[r2SCAN with a full core hole] underdense amorphous InGaZnO₄ of density 5.24 g/cm³, O atom (of a hydroxyl; neighbours Zn at 1.97 Å (which has 4 O), Zn at 2.17 Å (4 O), In at 2.20 Å (5 O); H at 0.970 Å; 0.97 Å from the defect) at interstitial H (charge +1; as a hydroxyl; nearest metals Zn at 2.4 Å, In at 2.6 Å, Zn at 2.6 Å, Zn at 2.8 Å and In at 2.9 Å) (remark: such values missed their lab check; a learned potential made the glass): oxygen K-edge absorption threshold shift ΔE relative to the same atom in the absence of the defect = 2.26 eV, shift of the intensity-weighted mean energy of the O K-edge absorption vs. the same atom with the defect absent = 0.57 eV